DFT results

With HSE06+D3, we obtain for alpha-nitrogen (Pa-3) (at 2 GPa) (remark: doubtful: the pseudopotential, basis or grid may have caused an error) an electron band mass of 1.26 m₀. Calculations on S2 Sb1 (C2/m) (-1.5% biaxial strain in the (001) plane) with r²SCAN+D3(BJ) yield an electron band mass of 0.34 m₀. With mBEEF, we obtain for Mg2TaN3 (C2/c) (+0.75% uniaxial strain along [010]) an electron band mass of 0.64 m₀. Calculations on Be1 Mg3 S4 (P-43m) with HSEsol yield an electron band mass of 0.41 m₀. When unstrained ZnSiP2 (I-42d) is measured, the electron mass is 0.11 m_e. With LDA, we obtain for chalcopyrite zinc silicon phosphide (+1.6% biaxial strain in the (001) plane) an electron band mass of 0.37 m₀. Calculations on CsO2Cl (Cmcm) with mTASK yield an electron band mass of 1.14 m₀. With GLLB-SC, we obtain for Ag3PS4 (silver thiophosphate) (Pmn21) (-3.6% uniaxial strain along [010]) an electron band mass of 0.23 m₀. With LDA, we obtain for C8H2Cl4O4 (C2/m) (at 1.5 GPa) (remark: doubtful) an electron band mass of 2.16 m₀. With TASK, we obtain for F (fluorine) (Fmmm) an electron band mass of 2.53 m₀. With PBEsol, we obtain for Mg4 Mo3 N8 W1 (Imm2) (-2% biaxial strain in the (001) plane) an electron band mass of 0.57 m₀. Calculations on Al5 As3 P1 Sb1 (C2) (C2 order with 50% unlike pairs) with r²SCAN yield an electron band mass of 0.37 m₀. With PBEsol, we obtain for GaAl4BP6 (P3m1) an electron band mass of 0.23 m₀. Calculations on Sc2Ge2O7 (scandium pyrogermanate) (C2/m) (at 9 GPa) with LDA yield an electron band mass of 0.61 m₀. Experiment gives unstrained SiC (phase not stated) an electron mass of 0.6 m_e. Calculations on 8H-silicon carbide (-2.4% biaxial strain in the (11-20) plane, other dimensions held) with GFN1-xTB (tight binding) yield an electron band mass of 0.53 m₀. With HSE06, we obtain for Al1 Cu1 Mg2 Se4 (I-42m) an electron band mass of 0.18 m₀. With r²SCAN+D3(BJ), we obtain for In4 O12 Sc1 Y3 (Pm) an electron band mass of 0.41 m₀. With rVV10, we obtain for C8H9NSe (P-1) (+1.5% biaxial strain in the (001) plane, other dimensions held) an electron band mass of 1.46 m₀. With rVV10, we obtain for C18H8O4 (P21/c) an electron band mass of 1.66 m₀. Calculations on C14H14F2N2OZn (P-1) with LDA yield an electron band mass of 3.14 m₀. With AK13, we obtain for thortveitite-type indium disilicate (-1.5% biaxial strain in the (010) plane) an electron band mass of 0.48 m₀. With PBEsol, we obtain for beta-Al2TiO5 (Cmcm) (+1% uniaxial strain along [001]) an electron band mass of 2.38 m₀. With r²SCAN, we obtain for Cu6 O7 Si2 (P2/c) an electron band mass of 1.07 m₀. With PBEsol, we obtain for Hg1 Se2 Sn1 (I-42d) (remark: doubtful: the gap is so narrow that the bands may be inverted) an electron band mass of 0.34 m₀. Calculations on Cd2 Pb3 Se2 Te3 (Immm) with r²SCAN yield an electron band mass of 0.20 m₀.